r2SCAN meta-GGA gives Ca4HgSn2 (R-3m) an average Bader volume of Ca of 16.7 Å3, an average Bader volume of Hg of 35.1 Å3 and an average Bader volume of Sn of 58.7 Å3.